Q: What does r2SCAN and r2SCAN+rVV10 give for orthorhombic BaCaMgAsP in Cmc21?
A: The refractive index for light polarized along the a axis is 2.783, the index of refraction for b-polarized light is 2.801 and the refractive index n_c (E ∥ c) is 2.783.